DFT results

HSE06 on r2SCAN geometries run on a-InGaZnO₄ at a low density of 4.75 g/cm³, H atom (neighbours Zn at 1.57 Å (which has 3 O); nearest O at 2.65 and 2.70 Å) with the most spin in its sphere at interstitial H (charge 0; as H on metal; nearest metals Zn at 1.6 Å, Ga at 3.5 Å, Ga at 4.1 Å, Ga at 4.2 Å and In at 4.4 Å) (remark: a learned potential made the glass; this form is never the stable one in HSE06) finished: ¹H Fermi contact hyperfine coupling = 794 MHz, principal value of A(¹H) with the smallest magnitude = 791 MHz, ¹H A-tensor principal value (middle by absolute value) = 793 MHz, largest-magnitude principal value of the ¹H hyperfine tensor = 797 MHz